Computed values

formula; symmetry; system; functional; remark; result; experimental value
Ag2BrCl; Cmmm; on the lattice of Na2BrCl; DFT (PBEsol); doubtful; "relative permittivity εr (electronic contribution, averaged over directions) 3.841; mean long-wavelength refractive index 1.960"; -
Ag3 Li1 S1 Se3 Ti1; R3m; -; DFT (PBEsol); -; "relative permittivity εr (electronic contribution, averaged over directions) 6.722; mean long-wavelength refractive index 2.593"; -
F4 Pd1; Fdd2; +2.4% (001) biaxial strain, out-of-plane dimension fixed; DFT (PBEsol); doubtful; "relative permittivity εr (electronic contribution, averaged over directions) 5.098; mean long-wavelength refractive index 2.258"; -
Al2 Au2 S1 Se3; P1; -; r2SCAN meta-GGA; -; "relative permittivity εr (electronic contribution, averaged over directions) 8.269; mean long-wavelength refractive index 2.876"; -
K1 P1 S1 Se1; Cc; -; r2SCAN meta-GGA; -; "relative permittivity εr (electronic contribution, averaged over directions) 4.508; mean long-wavelength refractive index 2.123"; -
Hf1 O2; C2/m; -; DFT (PBEsol); -; "relative permittivity εr (electronic contribution, averaged over directions) 4.026; mean long-wavelength refractive index 2.007"; Hf1 O2 (phase not stated): electronic permittivity = 4 (refractive index squared), refractive index = 1.95 (infrared)
B1 Ga3 P4; R3m; under uniaxial strain of +2% in the [0001] direction, other dimensions fixed; r2SCAN meta-GGA; doubtful; "relative permittivity εr (electronic contribution, averaged over directions) 9.685; mean long-wavelength refractive index 3.112"; -
Al2 Se3; I4_1md; -; r2SCAN meta-GGA; -; "relative permittivity εr (electronic contribution, averaged over directions) 4.628; mean long-wavelength refractive index 2.151; birefringence (ne − no) -0.046"; -